DFT results

Calculations on the (0 1 1) surface of GeW2O8 [No. 13] with r2SCAN meta-GGA yield a surface energy γ of 0.33 J/m^2.
With r2SCAN meta-GGA, we obtain for the (10-12) surface of GdZrB4 [No. 191] a surface energy γ of 2.28 J/m^2.
Calculations on the (100) surface of SrCa(O2)2 [C2/m] with r2SCAN meta-GGA yield a surface energy γ of 0.27 J/m^2.
Calculations on the (4 0 -1) surface of CaSnI4 [No. 12] with r2SCAN meta-GGA yield a surface energy γ of 0.10 J/m^2.